Simulation summary

formula  symmetry  system  functional  remark  result
4H-SiC  P63mc  P on Si's site next to interstitial N, 4H polytype, charge 0, Cs symmetry  PBEsol at r²SCAN's lattice  -  bond length N-C (at the defect) 1.415 Å; bond length P-N (at the defect) 1.580 Å
amorphous SiO₂ with 4.1 OH groups/nm²  -  N atom (in C2H8NSi; bonded to 2 C and Si; accepting an H bond from O) of the adsorbed product of the step O-SiH(NMe2)2* → O-SiH2(NMe2)* + MeN=CH2 (earlier: SiH(NMe2)3 binds at O-H and loses NMe2 as HNMe2), coverage 0.69 per nm²  r²SCAN+rVV10  one small patch, and a learned potential made the glass; the surface is metastable, as it has a lower form; the product may have lower forms  bond length N-C 1.47 Å; bond length N-Si 1.75 Å; hydrogen-bond length from H to its acceptor (accepted from O) 1.66 Å; height above the adsorbate-free surface's top heavy atom 0.3 Å
non-crystalline Al₂O₃ carrying 7.2 fluorine atoms per nm² of surface  -  N atom (bonded to 2 C and Si, and to Al of the surface) of intact adsorbed SiH(NMe2)3, coverage 0.90 per nm²  r²SCAN+rVV10  one small patch, and a learned potential made the glass; the surface is metastable, as it has a lower form  bond length N-C 1.50 Å; bond length N-Si 1.84 Å; bond length N-Al (to the surface) 2.02 Å; height above the adsorbate-free surface's top heavy atom 0.4 Å
bare non-crystalline InGaZnO₄  -  N atom (in C6H18N3Si; bonded to 2 C and Si; one of 2 alike) of reacted SiH(NMe2)3 (split into C6H18N3Si (on O and Zn) and H (on Ga)), coverage 0.86 per nm²  r²SCAN+rVV10  one small patch, and a learned potential made the glass; other products may be lower  bond length N-C 1.45 Å; bond length N-Si 1.71 Å; height above the adsorbate-free surface's top heavy atom 2.7 Å
bare Ir(111) surface  -  N atom (bonded to 2 C, and to Ir of the surface) of intact adsorbed pyridine, coverage 0.98 per nm²  r²SCAN+rVV10  -  bond length N-C 1.40 Å; bond length N-Ir (to the surface) 2.14 Å; height above the adsorbate-free surface's top heavy atom 2.1 Å